Computed values

Q: What does DFT-PBEsol give for HfGaZn [Imma]?
A: The theoretical energy band gap is 0.00 eV.

Task: estimate the DFT-HSE06 result for ZnPd2Cu [Fm-3m] (+1.6% biaxial strain in the (110) plane, other dimensions held) (remark: without LO-TO splitting).
Answer: highest Γ-point phonon frequency 198 cm^-1

Q: What does DFT-r2SCAN give for Ti4Ru [I4/m] (constrained to the Zr4Ru lattice)?
A: The average nearest-neighbor distance is 2.766 Å and the average nearest-neighbor distance at the 12-coordinate Ti site is 3.129 Å.

Q: What does HSEsol give for LaCu2In3 [P6/mmm]?
A: The elastic constant C33 is 136.3 GPa, the elastic constant C44 is 56.87 GPa, the ν (Hill average) is 0.268, the longitudinal sound speed in the polycrystalline material is 4.185 km s⁻¹, the polycrystalline transverse sound velocity is 2.356 km s⁻¹ and the θD from the mean sound velocity is 283.8 K.

Task: estimate the DFT-r2SCAN result for YZr4O9 [P1].
Answer: N(E) within ~0.4 eV of EF 0.298 states/eV per atom

Q: What does DFT (LDA) give for CdPdAu6 [I4/mmm] (remark: doubtful)?
A: The N(E) within ~0.2 eV of EF is 0.314 states/eV per atom.

Task: estimate the DFT-PBEsol result for Hg2STe [I-42d] (remark: without LO-TO splitting).
Answer: highest Γ-point phonon frequency 252 cm^-1

Task: estimate the PET-MAD-S 1.6 (machine-learned potential) result for Li2CdZnAs2 [R3m].
Answer: volume 18.9 A^3/atom

Task: estimate the DFT-PBEsol result for AuCu [I41/amd].
Answer: N(E) within ~0.2 eV of EF 0.286 states/eV per atom and Fermi velocity averaged over the Fermi surface 11.17 10⁵ m/s

Task: estimate the SOGGA result for LiCuAl2O4 [R-3m] (1:1 superlattice).
Answer: formation energy -2.30 eV per atom

Q: What does DFT (LDA) give for ScTi2B6 [P6/mmm] (remark: doubtful: it includes the strain energy of another functional's geometry)?
A: The formation energy is -1.06 eV per atom.

Q: What does MACE-MPA-0 (machine-learned potential) give for TlSbF4 [C2] (+2% biaxial strain in the (001) plane)?
A: The softest optical mode frequency at q = 0 (negative if unstable) is 33.83 cm^-1.

Q: What does DFT-r2SCAN give for Fe3Al [Fm-3m]?
A: The softest optical mode frequency at q = 0 (negative if unstable) is 180.4 cm^-1.

Q: What does DFT-HSE06 give for Rb2SiCl6 [Fm-3m]?
A: The theoretical energy band gap is 4.75 eV.

Q: What does DFT-PBEsol give for BaBi2ZrO6 [R-3] (under an applied pressure of 3 GPa)?
A: The volume is 16.5 A^3/atom.

Task: estimate the DD-r2SCANH result for YTi2TaO8 [I-4m2].
Answer: theoretical min. direct gap 5.014 eV

Task: estimate the N12 result for SiN2 [Pa-3] (-2% [111] uniaxial strain).
Answer: strain energy 8.292 meV atom⁻¹ and uniaxial stress σ (positive in tension) -18.07 GPa

Task: estimate the DFT-HSE06 result for MgZnSe2 [Pmc21].
Answer: volume 24.7 A^3/atom

Q: What does DFT-r2SCAN give for HfRhBi [F-43m]?
A: The hole effective mass (harmonic mean over directions) is 0.225 m0.

Q: What does DFT-r2SCAN give for BaSr3S4 [P4/mmm]?
A: The unit-cell parameter a is 4.353 Å, the unit cell dimension c is 12.28 Å, the density is 3.770 g/cc and the average nearest-neighbor distance is 3.019 Å.

Task: estimate the DFT-PBEsol result for InNiF6 [R-3] (+1.5% uniaxial strain along [0001]) (remark: doubtful).
Answer: strain energy 0.546 meV atom⁻¹ and uniaxial stress σ (positive in tension) 0.920 GPa

Task: estimate the vdW-DF-C09 result for Mg2La2Pd [I4/mmm] (biaxial ε∥ = +3%, (001) plane) (remark: without LO-TO splitting).
Answer: highest Γ-point phonon frequency 212 cm^-1

Task: estimate the WC result for CoMn [Pm-3m].
Answer: net magnetization 2.00 μB per atom

Q: What does DFT-PBEsol give for MgSc2O4 [Cmce]?
A: The me* is 1.11 m0.

Q: What does DFT-PBEsol give for Zr4Ta4CuAu3 [I4mm]?
A: The formation energy is -0.27 eV per atom.

Task: estimate the DFT-r2SCAN result for Sc3FeRh2 [P4/mmm] (remark: doubtful).
Answer: elastic constant C44 57.16 GPa, ν (Hill average) 0.338, longitudinal sound speed in the polycrystalline material 5.105 km s⁻¹, polycrystalline transverse sound velocity 2.526 km s⁻¹ and θD from the mean sound velocity 330.0 K

Q: What does DFT-r2SCAN give for CrMo4 [R-3m]?
A: The softest optical mode frequency at q = 0 (negative if unstable) is 208.1 cm^-1.

Task: estimate the RS-DDH result for Cs2KLuCl6 [Fm-3m].
Answer: theoretical min. direct gap 8.362 eV

Task: estimate the DFT-PBEsol result for Mn2Ge [P63/mmc] (biaxial ε∥ = -1%, (0001) plane).
Answer: N(E) within ~0.2 eV of EF 0.943 states/eV per atom, spin polarisation near the Fermi level -22.40 %, maximum atom-resolved spin moment 2.071 Bohr magnetons, strain energy 3.554 meV atom⁻¹ and half-trace of the in-plane stress tensor (compression negative) -4.842 GPa

Q: What does DFT-r2SCAN give for BaAuIn2Ge [I4mm]?
A: The theoretical energy band gap is 0.00 eV.

Q: What does DFT-PBEsol give for MgSnO3 [R3c]?
A: The softest optical mode frequency at q = 0 (negative if unstable) is 186.6 cm^-1, the average lattice thermal conductivity at 300 K is 15.74 W m⁻¹ K⁻¹, the in-plane (⊥ c) lattice thermal conductivity at 300 K is 14.66 W m⁻¹ K⁻¹, the c-axis lattice thermal conductivity at 300 K is 17.89 W m⁻¹ K⁻¹ and the Tr(κL)/3 at 300 K with zero isotopic mass variance is 16.12 W m⁻¹ K⁻¹.
In the lab, MgSnO3 (phase not stated) shows a thermal conductivity of 0.0761 W/(cm K) (317.3 K, bulk density 5.18 g/cm3, water absorption 0.26%) and a thermal conductivity of 0.0808 W/(cm K), or 8.08 W/(m K) (321.7 K, bulk density 5.18 g/cm3, water absorption 0.26%).

Q: What does DFT-PBEsol give for NaInTiF6 [P312]?
A: The theoretical min. direct gap is 2.600 eV.